(100)-oriented La1 P1 Pd2 Sb1 surface (P4/nmm, tetragonal), terminated by La1 P1 Pd2 Sb1 over La1 P1 Pd2 Sb1 / r2SCAN meta-GGA / outer atoms move out from slab middle (La) -0.24 Å / outer atoms move out from slab middle (Sb) 0.26 Å / outer atoms move out from slab middle (P) 0.11 Å
(010)-oriented Ce1 K1 S4 Si1 surface (P2_1/m, monoclinic), terminated by half a plane of S over KCeSiS2 / r2SCAN+rVV10 / outer atoms move out from slab middle (S) -0.09 Å
(100)-oriented F6 La1 Sc1 surface (Fm-3m, cubic), terminated by F over LaScF4 / r2SCAN meta-GGA / outer atoms move out from slab middle (F) -0.05 Å
(010)-oriented Ba3 Pd2 Sb4 surface (C2/m, monoclinic), terminated by Ba3 Pd2 Sb4 over Ba3 Pd2 Sb4 / r2SCAN+rVV10 / outer atoms move out from slab middle (Pd) -0.44 Å
(110)-oriented γ-Au5Zn8 surface (I-43m, cubic), terminated by AuZn over Au2Zn2 / r2SCAN meta-GGA / outer atoms move out from slab middle (Zn) 0.30 Å / outer atoms move out from slab middle (Au) -0.26 Å
(101)-oriented Ba2 Cu3 O5 surface (Immm, orthorhombic), terminated by Ba over O / r2SCAN meta-GGA / outer atoms move out from slab middle (Ba) -0.20 Å
(001)-oriented Cu1 Ge2 Pr1 surface (Cmcm, orthorhombic), terminated by Cu1 Ge2 Pr1 over Cu1 Ge2 Pr1 / r2SCAN meta-GGA / outer atoms move out from slab middle (Pr) -0.14 Å / outer atoms move out from slab middle (Cu) -0.10 Å / outer atoms move out from slab middle (Ge) 0.02 Å
(110)-oriented Al2 N1 Nb3 surface (P4_132, cubic), terminated by 2 Nb over 2 Al / r2SCAN meta-GGA / outer atoms move out from slab middle (Nb) -0.20 Å
(100)-oriented Au2 Ga1 La1 Sn1 surface (P4/nmm, tetragonal), terminated by Au2 Ga1 La1 Sn1 over Au2 Ga1 La1 Sn1 / r2SCAN meta-GGA / outer atoms move out from slab middle (La) -0.19 Å / outer atoms move out from slab middle (Ga) 0.11 Å / outer atoms move out from slab middle (Sn) 0.40 Å
(10-11)-oriented niobium gallium carbide MAX phase surface, terminated by half a plane of C over Ga / r2SCAN meta-GGA / outer atoms move out from slab middle (C) -0.23 Å
(001)-oriented orthorhombic zinc monoarsenide surface, terminated by Zn over As / r2SCAN meta-GGA / outer atoms move out from slab middle (Zn) -0.67 Å
SnI2 (C2/m), (100) surface, ending in half a plane of Sn over I / r2SCAN+rVV10 / outer atoms move out from slab middle (Sn) -0.32 Å